Crystal & Space group & System & Functional & Remark & γ_surf [J/m2] \\
\hline
InBiTe & Pnma & (010) surface, 6.7 Å film & r2SCAN & - & 0.51 \\
SrCa₂Te₃ & Immm & (010) surface, d_slab = 12.8 Å & r2SCAN & - & 0.33 \\
Ba₂ZnSn & Fm3̄m & (110) surface, d_slab = 8.7 Å & r2SCAN & doubtful: it includes the strain energy of another functional's geometry & 0.50 \\
MnFe₃Co & Cm & (010) surface, d_slab = 5.9 Å & MACE-MPA-0 (machine-learned potential) & - & 2.41 \\
B₄PAsSb₂ & R3m & (112̄0) surface, d_slab = 3.5 Å & LDA & doubtful: it includes the strain energy of another functional's geometry & 1.15 \\
Ir₂Ni & I4/mmm & (001) surface, d_slab = 10.8 Å & vdW-DF-C09 & doubtful: it includes the strain energy of another functional's geometry & 3.93 \\
Ir₂PdSi₂ & P4/mbm & (100) surface, d_slab = 14.0 Å & mBEEF & doubtful: it includes the strain energy of another functional's geometry & 2.19 \\
Na₂LiRhH₆ & Fm3̄m & (110) surface, d_slab = 10.2 Å & MS-B86bl & doubtful: it includes the strain energy of another functional's geometry & 0.47 \\
Ga₄BP₄Sb & R3m & (112̄0) surface, d_slab = 7.6 Å & HSE06 & doubtful: it includes the strain energy of another functional's geometry & 0.43 \\
Li₂SrGeS₄ & I4̄2m & (100) surface, d_slab = 16.3 Å & PET-OMAD-S (machine-learned potential) & - & 0.43 \\
γ′-Pt₃Al & - & (311) surface, d_slab = 4.7 Å & r2SCAN & - & 1.95 \\
LaCu2F6 & C2/m & (110) surface, 14.7 Å film & PBEsol & - & 0.29 \\
V₂Ir₃Al & P4/mmm & (110) surface, d_slab = 5.9 Å & HSE06 & doubtful: it includes the strain energy of another functional's geometry & 2.99 \\
Sc₄Co₂Cu & R3̄m & (0001) surface, d_slab = 21.1 Å & MS-PBEl & doubtful: it includes the strain energy of another functional's geometry & 1.04 \\
Lu₂Si₂O₇ & P2₁/c & (010) surface, d_slab = 10.6 Å & r2SCAN & - & 1.22 \\
CsAgCl₂ & Cmcm & (001) surface, d_slab = 11.1 Å & PBEsol & - & 0.15 \\